Calculated properties

compound & space group & functional & shear modulus [GPa] & Young's modulus [GPa] \\
\hline
Rh$_5$Cd$_2$SiB$_2$ & P4/mbm, no. 127 & LDA & 94 & 250 \\
Sc$_5$ZrC$_4$ & C2/m, no. 12 & r²SCAN & 86 & 207 \\